Pb2MgSeTe2 (I4/mmm, No. 139)
functional: DFT-PBEsol
formation energy: -0.5 eV/atom

Sc6Sn2O (P-3m1, No. 164)
functional: DFT-r2SCAN
formation energy: -1.2 eV/atom

Al2TaC2 (C2/m, No. 12), C2/m order
functional: PET-OMAD-S (machine-learned potential)
formation energy: 0.0 eV/atom

ordered CaS0.8Se0.2 (C2/m, No. 12)
functional: DFT-HSE06
remark: doubtful: it includes the strain energy of another functional's geometry
formation energy: -2.3 eV/atom

H2Mn2O3 (P-3m1, No. 164)
functional: MS-B86bl
remark: not the ground state; doubtful: it includes the strain energy of another functional's geometry
formation energy: -1.2 eV/atom

ScCu4As2 (P42/mnm, No. 136)
functional: DFT (LDA)
remark: doubtful: it includes the strain energy of another functional's geometry
formation energy: -0.3 eV/atom

C21H12OS2 (P2/c, No. 13)
functional: PBEsol+D3(BJ)
remark: doubtful: it includes the strain energy of another functional's geometry
formation energy: 0.0 eV/atom

TiTaRu3Al3 (Pmm2)
functional: SCAN
remark: doubtful: it includes the strain energy of another functional's geometry
formation energy: -0.5 eV/atom

Pt5Cu3 (Cmmm)
functional: DFT (LDA)
remark: doubtful: it includes the strain energy of another functional's geometry
formation energy: -0.1 eV/atom

Y2MnCuSi4 (Amm2)
functional: MS-B86bl
remark: doubtful: it includes the strain energy of another functional's geometry
formation energy: -0.5 eV/atom

LaHf (Pm-3m, No. 221)
functional: RPA@r²SCAN
formation energy: 0.4 eV/atom

CeFeC2 (Cc, No. 9)
functional: DFT-PBEsol
formation energy: -0.3 eV/atom

Fe5Ni6Ge (Immm, No. 71)
functional: SOGGA11
remark: doubtful: it includes the strain energy of another functional's geometry
formation energy: -0.1 eV/atom

Mn2Ga2Si (P-3m1, No. 164), spins ferromagnetic
functional: DFT-r2SCAN
remark: doubtful: it includes the strain energy of another functional's geometry
formation energy: -0.1 eV/atom

Ca2VRh3 (R-3m, No. 166)
functional: DFT-r2SCAN
remark: doubtful: it includes the strain energy of another functional's geometry
formation energy: -0.4 eV/atom

Sc6GaSi (P-6m2, No. 187)
functional: TM
formation energy: -0.4 eV/atom

Y3NiAl3Ge2 (P-62m, No. 189)
functional: r²SCAN-L
remark: doubtful: it includes the strain energy of another functional's geometry
formation energy: -0.8 eV/atom

TiPt2Se6 (C2/m)
functional: r²SCAN+D3(BJ)
formation energy: -0.7 eV/atom

LaPd4Ga (Cmmm, No. 65)
functional: DFT-r2SCAN
formation energy: -0.8 eV/atom

Ni2AuIn4 (R-3m, No. 166)
functional: DFT-PBEsol
formation energy: -0.1 eV/atom

Na2AgBiS4 (I-4, No. 82)
functional: vdW-DF3-opt2
remark: doubtful: it includes the strain energy of another functional's geometry
formation energy: -0.5 eV/atom

LaLiIn5 (P4/mmm, No. 123)
functional: BEEF-vdW
formation energy: -0.3 eV/atom

Ca4Ti3O10 (I4/mmm, No. 139)
functional: DFT-HSE06
formation energy: -3.2 eV/atom
experimental value: Ca4Ti3O10 (Pbca): formation enthalpy = -5671.7 kJ/mol (298 K)

Pb6SnSTe6 (R3m)
functional: PET-OMAD-S (machine-learned potential)
formation energy: -0.4 eV/atom